Simulation summary

Task: estimate the DFT (r2SCAN) result for La4AgTe3 (space group P2/c).
Answer: atomic volume 33.7 Å^3/atom

Q: What does r²SCAN+U give for KFeMo2O8 (space group P-3m1)?
A: The atomic volume is 16.5 Å^3/atom.

Task: estimate the r²SCAN+rVV10 result for Sb3O7F (space group Cmmm).
Answer: atomic volume 11.8 Å^3/atom

Task: estimate the hybrid DFT (HSE06) result for Tl3PrS3 (space group R-3).
Answer: atomic volume 32.7 Å^3/atom